compound & space group & case & functional & avg. 1NN radial relaxation around the defect (+ outward, − inward) [Å] & displacement d$_{max}$ of the most displaced host atom [Å] \\
\hline
Ge$_5$Si$_5$C$_2$ & P3m1 & neutral missing silicon atom (v$_\text{Si}$) (next to 3 C and 1 Ge), 36-atom cell & r2SCAN meta-GGA & 0.357 & 0.688 \\
Cd$_2$HgS$_2$Se & I$\bar{4}$m2 & neutral mercury antisite on the cadmium site (Hg$_\text{Cd}$), 30-atom cell & r2SCAN meta-GGA & 0.021 & 0.033 \\
MgScCo4B4 & P4/mmm & neutral Co-on-B antisite (site 1 of 2), 40-atom cell & r2SCAN meta-GGA & 0.081 & 0.314 \\
PtPdSi & Cm & neutral Pd vacancy (11-fold site), 27-atom cell & DFT (PBEsol) & -0.005 & 0.137 \\
α-BiSeO$_3$Cl & - & neutral missing selenium atom (v$_\text{Se}$), 24-atom cell & r2SCAN meta-GGA & -0.771 & 2.215 \\
Zn$_8$SSe$_7$ & P3m1 & neutral missing zinc atom (v$_\text{Zn}$) (site 3 of 8), 48-atom cell & r2SCAN meta-GGA & -0.108 & 0.136 \\
Ca$_2$Pt$_7$CuP$_3$ & I$\bar{4}$m2 & neutral missing platinum atom (v$_\text{Pt}$) (site 2 of 4), 26-atom cell & r2SCAN meta-GGA & 0.020 & 0.037 \\
Ni$_2$Si$_3$ & P6$_3$/mmc & neutral missing silicon atom (v$_\text{Si}$) (6-fold site), 40-atom cell & r2SCAN meta-GGA & 0.053 & 0.055 \\